In2GeSiO7 in Cm was studied in DFT (PBE), where its mean electron effective mass equals 0.29 m_e.
InAl3O6 in Pm was studied in r2SCAN meta-GGA, where its mean electron effective mass equals 0.38 m_e.
Ba2GaTaO6 in P4/mmm was studied in TPSS (remark: doubtful), where its mean electron effective mass equals 0.43 m_e.
Within r2SCAN meta-GGA, ordered W0.75Mo0.25S3 in P4 is found to have a mean electron effective mass of 0.79 m_e.
Within mBJ, Cd3In2SnO8 in Cm is found to have a mean electron effective mass of 0.29 m_e.
Within rev-vdW-DF2, Y2Se3 in Pnma (+1% biaxial strain in the (001) plane) is found to have a mean electron effective mass of 0.43 m_e.
Within DFT (PBEsol), Pb2Si3C5 in C2 (remark: doubtful) is found to have a mean electron effective mass of 0.29 m_e.
Within DFT (PBEsol), LiAg3Cl4 in C2/m is found to have a mean electron effective mass of 0.30 m_e.